DFT results

crystal, space group, case, method, remark, result
molybdenum phosphide (MoP), P-6m2, "one Cl atom captured by the Mo monovacancy, chlorine with 2 Mo and 6 P in its coordination shell", r²SCAN+rVV10 on rescaled r²SCAN geometries, not checked against measurements, "binding energy E_b between the vacancy and the Cl interstitial (zero-point vibrations omitted, positive if binding is favourable) 3.69 eV; Cl–vacancy binding energy (relative to interstitial Cl, positive for attraction, with r2SCAN ZPE correction) 3.71 eV"
hafnium nitride (HfN), Fm-3m, "one Cl atom captured by the Hf monovacancy, chlorine with 6 N and 4 Hf in its coordination shell", DFT-r2SCAN, "not checked against measurements; the small cell strains the interstitial, raising its energy", "binding energy E_b between the vacancy and the Cl interstitial (zero-point vibrations omitted, positive if binding is favourable) 3.89 eV; E_b of interstitial Cl to the vacancy (with ZPE, E_b > 0 for attraction) 3.90 eV"